Simulation summary

We ran DFT-r2SCAN on CrPt6Sn (space group P4/mmm, No. 123) and found that its density of states within about 0.2 eV of the Fermi level is 1.018 states/eV per atom, its spin polarisation near the Fermi level is 45.00 % and its largest spin moment on one atom is 3.064 μB.